Computed values

Formula  System  Functional  Remark  ⁹¹Zr isotropic hyperfine coupling constant [MHz]
m-ZrO2  nitrogen-for-oxygen substitution neighboring a carbon-for-oxygen substitution, charge +2, spin 1/2, on the O site with 3 Zr at a mean 2.09 Å and the O site with 3 Zr at a mean 2.09 Å, about C1 symmetry, nucleus: Zr with 6 O at 2.04 to 2.29 Å and 1 C at 2.41 Å, 2.41 Å from the atom with the most spin  r²SCAN on HSE06 geometries  hardly checked against measurements for such a metal; much of the isotropic part may be the PAW potential's error; the isotropic part is numerically unsure by about 3 MHz; the orbital term is left out, and may be large; the isotropic part lacks core polarization; in a test radical the isotropic part was over 25% off the all-electron value  -17.9